Compound, Space group, Theory, Surface energy per unit area [J m-2]
rhombohedral Ti₂CO(10-14) slab, #166, r2SCAN, 1.66
monoclinic IrOsSiP₃(001) slab, #6, r2SCAN, 1.77